First-principles data

Zr2RuRh in Amm2
functional: BLYP
remark: doubtful: the cell and its end members may not have kept one structure
energy of mixing from ZrRh and ZrRu in the Cmcm structure: -19.68 meV/atom